DFT results

Q: What does r2SCAN+U shifted to the HSE06 gap give for MnBi2TlO6 (P1)?
A: The calculated offset of the absorption onset above the band gap is 0.11 eV, the threshold energy for direct absorption of 10 per micrometer is 3.42 eV, the coefficient of direct absorption for 589 nm light is 0.00 per μm and the ideal solar cell efficiency for a 0.5 μm thick absorber with direct absorption only is 13.4 %.